Calculated properties

According to LC-ωPBE-D3(BJ)/SMD//B3LYP-D4 with no outer waters, the aqueous speciation reaction [Hf(OH)₄(H₂O)₂] + C₄H₇NO₄ = [Hf(C₄H₅NO₄)(OH)₂(H₂O)₃] + H₂O (ligand, in any protonation state: iminodiacetate) (remark: not checked against measurements, and ωB97M-V/SMD's mean absolute error on binding constants is 9.3 log units) has a log K at 25 °C of 10.9.

According to r2SCAN+rVV10, CO adsorbed on AlN(0001) with 3/4 ML F (three F per four top Al atoms) (coverage 1.00 per nm², intact) (remark: not checked against measurements; the slab has an unscreened polarization field; a bond of the surface opens) has an E_ad (negative values indicate attraction to the surface) of -1.16 eV.

According to PBEsol on HSE06 geometries, substitutional In on the Zr site in monoclinic ZrO₂ (charge 0, spin 1/2, about C1 symmetry, nucleus: In with 6 O at 2.10 to 2.36 Å, part of the defect, 2.5 Å from the atom with the most spin) (remark: a lower, rearranged state exists; the isotropic part lacks core polarization) has an isotropic hyperfine coupling constant a_iso for ¹¹⁵In of -76.2 MHz and a ¹¹⁵In anisotropic HF coupling A_aniso (A∥ = A_iso + 2A_aniso) of 2.34 MHz.

According to rev-vdW-DF2, the band of the bend of OH bonded to Ru (one mode per cell) at the reacting site after the step O-Ru(C5H5)* + H2O + H2O → O-Ru(OH)* + CpH + H2O (earlier: RuCp2 binds at O-H and loses Cp as CpH) on α-cristobalite SiO2(101) with 4.9 single silanols per nm² (1.6 nm² cell) (remark: such values missed their lab check in r2SCAN+rVV10; the product may have lower forms) has a harmonic vibrational frequency of 582 cm-1.

At the HSE06 hybrid DFT level, an N vacancy near the interface of amorphous Al2O3 on amorphous Si3N4 (5.2 Å into the amorphous Si3N4 from interface 2, at a site bonded to 3 Si) (remark: one site in one model; this method missed its lab check) shows a one third of the trace of the 29Si hyperfine tensor A, atom with the most spin, charge state -2 of -417.0 MHz.

At the r2SCAN+rVV10 level, the reaction NH3 → NH2* + H* (dissociative adsorption) on pristine Cu(110) surface (1.08 nm² cell) shows a ZPE correction to the activation barrier, relative to the adsorbed state of -0.18 eV, a zero-point correction to E_TS, with the separated reactants as the zero of energy of -0.09 eV, a zero-point vibrational energy (ZPVE) correction to the adsorption energy of the reactant before it reacts of 0.10 eV and a ZPE contribution to the overall reaction energy, from the separated reactants to the product of -0.06 eV.

At the HSE06 + one-dimensional multiphonon theory level, the Ru interstitial in 4H-SiC [P6₃mc, #186] (net spin 1 μB at charge +1 and 0 μB at charge 0, in a metastable form at charge 0) (remark: one charge is never the lowest (negative U); a lower electronic state was found; the carrier changes its orbital on the way; from an extrapolated curve; near or past the s-wave limit, so it only shows fast capture; such values missed their lab check badly, and real capture can be far faster) shows an electron capture cross section by direct multiphonon emission at 300 K for the defect in charge state +1 of 4.2e-14 cm², an electron capture cross section by direct multiphonon emission at 150 K for the defect in charge state +1 of 8e-14 cm², a C_n (300 K, direct multiphonon capture, defect charge q = +1 before capture) of 8.3e-07 cm³/s and an activation energy of the electron capture cross-section near 300 K, charge state +1 of -0.03 eV.

At the rev-vdW-DF2 level, bromine loss from adsorbed SiBrN(CH₃)₂ (SiBrN(CH₃)₂* → SiN(CH₃)₂* + Br*) on the Mo/Si-terminated (110) slab of tetragonal MoSi₂ (remark: not checked against measurements) shows an energy change of the surface reaction, each species adsorbed on its own of -0.17 eV.

At the level of a mean-field microkinetic model on r2SCAN+rVV10//rev-vdW-DF2 (worse than guessing on published processes), thermally activated ALD of Ir on the (211) face of iridium by dosing bis(ethene)(cyclopentadienyl)iridium, then O₃ and finally H₂ in each cycle (doses: 10 Pa for 2 s then 100 Pa for 10 s then 100 Pa for 10 s, with 5 s purges) (remark: this model missed its lab check; every site acts as a step edge in the model; the precursor already loosens a ligand as it lands; the model has no sink for the precursor's carbon, so any that stays limits growth) shows a lower limit of the ALD temperature window (scanned from 50 to 400 °C) of 250 °C.

According to PBEsol on r2SCAN geometries, an extra Co atom in amorphous AlN (mean over cells' lowest sites) (remark: not checked against measurements; a learned potential made the glass; this method may prefer other sites) has a (0/-1) acceptor level above the valence band of 2.09 eV.

According to ωB97M-V/SMD//B3LYP-D4, SiH(SiH₃)₂-H + HF (Si-H cleavage in water, Si cluster model) (2 further explicit waters, etchant at 1 mol/L, associative path) (remark: this method missed its lab check) has a Gibbs free energy of the reactant complex relative to the separated reactants at 25 °C of 28.8 kJ mol⁻¹, a free energy of activation from the separated reactants to the first transition state at 25 °C (Si–F bond formation with 2 hydrogen transfers) of 114.8 kJ mol⁻¹, a ΔG(separated reactants → intermediate adduct) at 25 °C of 110.2 kJ mol⁻¹ and a free energy of the product complex with respect to the isolated reactants at 25 °C of -34.6 kJ mol⁻¹.

According to r2SCAN+rVV10, a gain peak (mostly the N-H stretch of hydrogen-bonded NH2 bonded to Hf and Si) in the infrared difference spectrum (after less before, reacting groups only, field normal to the surface, 20 cm-1 line width) of the step N-H* + HfCl4 → N-HfCl3* + HCl on β-Si3N4(0001) with 6.0 NH2 and 6.0 NH per nm² (1.5 nm² cell) (remark: not checked against measurements; the product may have lower forms) has an IR intensity increase ΔI per cell, as one line of the same peak height of 30 km/mol.